Calculated properties

r²SCAN run on Sr2PtZn3Al4 in P-4m2 finished: calculated VBM–CBM gap = 0.00 eV
r²SCAN run on GaH3O3 in No. 148 finished: formation enthalpy = -1.44 eV atom⁻¹ [measured: GaH3O3 (phase not stated): formation enthalpy -964 kJ/mol (298 K)]